Calculated properties

| Formula | Case | Method | Remark | Result |
|---|---|---|---|---|
| interstitial O at the coincidence interface of B20 CoSi(001) with bcc Ta(110) | lowest-energy interstitial site, 1 solute atom per 1.15 nm², 6:15 surface-cell match, 1° rotation, Ta strains of 2.7% and -3.2% | r²SCAN | not checked against measurements; an idealized interface, with no sites tried inside the Ta; may not be fully relaxed; the host has moments that may be an artifact; the interface was relaxed in a higher electronic state | energy of the segregated solute minus that of the solute at an interstitial site in bulk CoSi -5.10 eV |
| interstitial C segregated to the B20 CoSi(001)/TiN(111) interface with N termination of the TiN | one impurity atom per 1.15 nm², near-coincidence match of 6:15 surface cells, in-plane rotation 0°, misfit accommodated by straining TiN 1.5% and -2.4% | RPBE | not checked against measurements; an idealized interface, with no sites tried inside the TiN; the host has moments that may be an artifact; the interface was relaxed in a higher electronic state | lowest segregation energy relative to an interstitial site in bulk CoSi (negative = favored) -3.39 eV |